First-principles data

crystal  symmetry  case  method  net moment [μB/atom]
CoRh  #187  (10-10)-plane biaxial strain: -1.2%  rSCAN  1.35
MnSr2S4  #139  (001)-plane biaxial strain: +3.6%  revTPSS  0.49
In3V3As8  Pm  -  DFT (LDA)  0.00
FeBi2ScO6  #146  -  revPBE  0.50
NiZn2O3  #164  (0001)-plane biaxial strain: -1%  DFT-PBE  0.00
AlVNa2O4  #12  AFM, alternating (110) planes  DFT-PBE  0.00
Co4Mn3LiO12  #204  -  DFT-r2SCAN  0.90
GaCrS2I2  #25  -  DFT (LDA)  0.50
OsK2Cl4Br2  #44  -  revTPSS  0.22
Eu3SrO4  #221  using the BaEu3O4 cell parameters  DFT-r2SCAN  2.62
MnTiPb2O6  #123  (001)-plane biaxial strain: +2%  DFT-r2SCAN  0.30
Ti3MgEu2O9  #42  -  PBE+U  0.47